{"formula": "HfGe(PO₄)₂", "sg": "#5", "xc": "HSE06", "magnetization M [μB/atom]": 0.00}
{"formula": "Rh₇AsP₃", "sg": "#160", "xc": "r2SCAN", "magnetization M [μB/atom]": 0.00}
{"formula": "BaSm2WON4", "sg": "I4/mcm", "xc": "r2SCAN", "remark": "4f moments left out", "magnetization M [μB/atom]": 0.00}
{"formula": "Ti₂CoNiSb₂", "sg": "#115", "xc": "r2SCAN", "magnetization M [μB/atom]": 0.00}
{"formula": "ZrNi₄Sn", "sg": "#216", "xc": "r2SCAN", "magnetization M [μB/atom]": 0.11}
{"formula": "Re₄TcC₃", "sg": "#63", "xc": "r2SCAN", "magnetization M [μB/atom]": 0.00}
{"formula": "NbWRe2", "sg": "Fm-3m", "xc": "r2SCAN", "magnetization M [μB/atom]": 0.00}
{"formula": "SiS₂", "sg": "#15", "xc": "r2SCAN+rVV10", "magnetization M [μB/atom]": 0.00}
{"formula": "Ti2RuSi", "sg": "Fm-3m", "xc": "r2SCAN", "magnetization M [μB/atom]": 0.00}
{"formula": "Pd29Se4", "sg": "P-42m", "xc": "r2SCAN+rVV10", "remark": "the magnetic order is undecided", "magnetization M [μB/atom]": 0.22}
{"formula": "(NH₄)₆Tl₃Mg₈OsF₂₇", "sg": "#148", "xc": "HSE06", "magnetization M [μB/atom]": 0.00}
{"formula": "KMo₂O₄F₅", "sg": "#31", "xc": "HSE06+D3", "magnetization M [μB/atom]": 0.00}
{"formula": "Na2Ti4O9", "sg": "C2/m", "xc": "PBEsol", "magnetization M [μB/atom]": 0.00}
{"formula": "ScTi₂NbN₄", "sg": "#65", "xc": "r2SCAN", "magnetization M [μB/atom]": 0.00}
{"formula": "Hf₃HSe₂", "sg": "#44", "xc": "optB86b-vdW", "magnetization M [μB/atom]": 0.00}
{"formula": "Sr₂Sb₂O₇", "sg": "#74", "xc": "r2SCAN", "magnetization M [μB/atom]": 0.00}
{"formula": "ScTaN", "sg": "P4/nmm", "xc": "r2SCAN", "magnetization M [μB/atom]": 0.00}
{"formula": "NbGaGe", "sg": "Fdd2", "xc": "r2SCAN", "magnetization M [μB/atom]": 0.00}
{"formula": "AgMg₆GaS₈", "sg": "#8", "xc": "HSE06", "magnetization M [μB/atom]": 0.00}
{"formula": "OsNb₈Mo₃O₃₂", "sg": "#1", "xc": "HSE06", "remark": "the magnetic order is undecided", "magnetization M [μB/atom]": 0.05}
{"formula": "LaTaC₂", "sg": "#62", "xc": "r2SCAN", "magnetization M [μB/atom]": 0.00}
{"formula": "ThTe2", "sg": "P-62m", "xc": "r2SCAN+D4", "magnetization M [μB/atom]": 0.00}
{"formula": "Fe₄SiSb₂", "sg": "#140", "xc": "r2SCAN", "magnetization M [μB/atom]": 1.24}
{"formula": "ordered Ba₀.₅Sr₀.₅O₂", "sg": "#123", "xc": "r2SCAN", "magnetization M [μB/atom]": 0.00}